{"formula": "Ta(CH3)2* → Ta(CH3)* + CH3* on TaN(10-11) (ε phase, N-term.)", "xc": "RPBE//rev-vdW-DF2", "activation barrier from the adsorbed reactant [eV]": 0.77}
{"formula": "electron-attachment-induced fragmentation of vapor-phase HfH3Cl into HfH2Cl⁻ and neutral H", "xc": "ωB97M-V//ωB97X-D3(BJ)", "remark": "not checked against measurements; spin-contaminated", "thermochemical threshold energy at 0 K [eV]": 2.58}
{"formula": "loss of O⁻ from IrO2Br on gas-phase electron attachment to leave neutral IrOBr", "xc": "PBE0-D3(BJ)//ωB97X-D3(BJ)", "remark": "not checked against measurements", "thermochemical threshold energy at 0 K [eV]": 3.53}
{"formula": "gaseous Mo(CO)2(CNMe)", "case": "name: dicarbonyl(methyl isocyanide)molybdenum", "xc": "B2GP-PLYP-D3(BJ)//ωB97X-D3(BJ)", "vertical ionization energy [eV]": 7.24}